Calculations on P on Si's site with added H near the interface of SiO2 on the polar faces of 4H-SiC (0.8 Å into the 4H-SiC from interface 1, the Si face, (0001), of 4H-SiC against SiO2) with TASK (remark: one site in one model; shallow levels aren't counted; its depth differs with its charge) yield a stable charge with the Fermi level at the VBM of 4H-SiC of 2 e and a stable charge with the Fermi level at the CBM of 4H-SiC of 0.00 e.